Simulation summary

Q: What does rev-vdW-DF2 give for Co2BrCl5 [Amm2]?
A: The cell volume per atom is 21.9 Å3/atom.